Simulation summary

When the (011) surface plane of MnP-type NiSi is calculated with r²SCAN (remark: on (011), with the saddle 0.15 eV below the gas), the barrier to splitting gaseous NH3 in r2SCAN is 0.00 eV.
We ran r²SCAN on the (101̄1) surface plane of hexagonal ZrO (remark: on (10−11), with the saddle 0.60 eV below the gas) and found that its barrier to splitting gaseous NH3 in r2SCAN is 0.00 eV.
When the (011̄2) surface plane of Ti₈C₅ in R3̄m is calculated with r²SCAN (remark: on the Ti2C side of (01−12), with the saddle 0.46 eV below the gas), the barrier to splitting gaseous NH3 in r2SCAN is 0.00 eV.
We ran r²SCAN on the (110) surface plane of Heusler FeCo₂Ge (remark: on (110), N next to Co and Fe, H to Co) and found that its barrier to splitting gaseous NH3 in r2SCAN is 0.23 eV, its barrier to splitting adsorbed NH3 in r2SCAN is 0.99 eV and its transition-state energy for splitting NH3 in r2SCAN is 0.226 eV.
When the (110) surface plane of Ni₆La₃Si₂ in Im3̄m is calculated with r²SCAN (remark: on the LaNiSi side of (110), with the saddle 0.23 eV below the gas), the barrier to splitting gaseous NH3 in r2SCAN is 0.00 eV.
When the (112) surface plane of Be₃Co₄Ge in P4/mmm is calculated with r²SCAN (remark: on (112), with the saddle 0.11 eV below the gas), the barrier to splitting gaseous NH3 in r2SCAN is 0.00 eV.
When the (201) surface plane of Ti₄C₃ in Cmmm is calculated with r²SCAN (remark: on (201), with the saddle 0.25 eV below the gas), the barrier to splitting gaseous NH3 in r2SCAN is 0.00 eV.
We ran r²SCAN on the (201) surface plane of Sr₂LiGe₂ in P4/mbm (remark: on (201), with the saddle 0.20 eV below the gas) and found that its barrier to splitting gaseous NH3 in r2SCAN is 0.00 eV.
We ran r²SCAN on the (130) surface plane of Hf₄BN₂ in Cmcm (remark: on (130), with the saddle 0.57 eV below the gas) and found that its barrier to splitting gaseous NH3 in r2SCAN is 0.00 eV.
We ran r²SCAN on the (112) surface plane of La₄Sb₂O in I4/mmm (remark: on (112), with the saddle 0.21 eV below the gas) and found that its barrier to splitting gaseous NH3 in r2SCAN is 0.00 eV.
We ran r²SCAN on the (0001) surface plane of Zr₄SiC₂ in P6₃/mmc (remark: on (0001), with the saddle 0.73 eV below the gas) and found that its barrier to splitting gaseous NH3 in r2SCAN is 0.00 eV.
When the (001) surface plane of Tl₇Er in P4/mmm is calculated with r²SCAN (remark: on the second side of (001), next to Tl), the barrier to splitting gaseous NH3 in r2SCAN is 1.82 eV, the barrier to splitting adsorbed NH3 in r2SCAN is 1.98 eV, the transition-state energy for splitting NH3 in r2SCAN is 1.818 eV and the energy of NH3's fragments side by side in r2SCAN is 1.09 eV.
When the (100) surface of Ca3GaO in Pm-3m is calculated with r²SCAN (remark: on the Ca2O side of (100), with the saddle 0.01 eV below the gas), the barrier to splitting gaseous NH3 in r2SCAN is 0.00 eV.
We ran r²SCAN on the (001) surface of Er4Ni3Si in Pmm2 (remark: on the first side of (001), with the saddle 0.24 eV below the gas) and found that its barrier to splitting gaseous NH3 in r2SCAN is 0.00 eV.
When the (0001) surface plane of Ni₂YCaGe₂ in P3̄m1 is calculated with r²SCAN (remark: on the Ca side of (0001), nearest to Ca and Ni), the barrier to splitting gaseous NH3 in r2SCAN is 0.13 eV, the barrier to splitting adsorbed NH3 in r2SCAN is 0.86 eV and the transition-state energy for splitting NH3 in r2SCAN is 0.13 eV.
We ran r²SCAN on the (001) surface plane of AuNi₃La₄ in Pmm2 (remark: on the first side of (001), with the saddle 0.04 eV below the gas) and found that its barrier to splitting gaseous NH3 in r2SCAN is 0.00 eV.
When the (112̄1) surface plane of Zr₃O in P6₃22 is calculated with r²SCAN (remark: on the first side of (11−21), with the saddle 0.63 eV below the gas), the barrier to splitting gaseous NH3 in r2SCAN is 0.00 eV.
We ran r²SCAN on the (110) surface of Hf2MoTl in Fm-3m (remark: on (110), with the saddle 0.49 eV below the gas) and found that its barrier to splitting gaseous NH3 in r2SCAN is 0.00 eV.
We ran r²SCAN on the (001) surface plane of ordered Zr₀.₅Ti₀.₅B in Amm2 (remark: on the Ti side of (001), with the saddle 0.32 eV below the gas) and found that its barrier to splitting gaseous NH3 in r2SCAN is 0.00 eV.
We ran r²SCAN on the (110) surface of Tb5Zn4Tl in P4/mmm (remark: on (110), with the saddle 0.13 eV below the gas) and found that its barrier to splitting gaseous NH3 in r2SCAN is 0.00 eV.